We ran RPBE//rev-vdW-DF2 on Si(CH3)3 adsorbed on Ru(0001) (remark: the same calculation in rev-vdW-DF2 missed its lab check) and found that its formation energy referenced to gas-phase CH4, SiH4 and H2 is 1.02 eV.
We ran RPBE//rev-vdW-DF2 on H(ads) on Mo(321) predosed with C to 9.0 atoms per nm² (1.11 nm² cell) (remark: the same calculation in rev-vdW-DF2 missed its lab check on clean surfaces; the surface itself rearranges; the search may have missed a lower arrangement of the layer; may include a further rebuilding of the surface) and found that its formation energy w.r.t. H2 gas is -0.43 eV and its ΔΔE_ads vs. clean surface (positive = weaker binding) is 0.26 eV.